Formula  System  Method  Remark  C_Q(¹⁷O) [MHz]
amorphous InGaZnO4 (cooled at 270 K/ps)  O atom (bonded to 1 In, 1 Ga and 2 Zn; 3.50 Å from the defect) at interstitial H (charge +1; as a hydroxyl; nearest metals In at 2.4 Å, In at 2.6 Å, Zn at 2.8 Å, Zn at 2.8 Å and Ga at 2.8 Å)  HSE06 on r2SCAN geometries  such values missed their lab check; a learned potential made the glass  1.59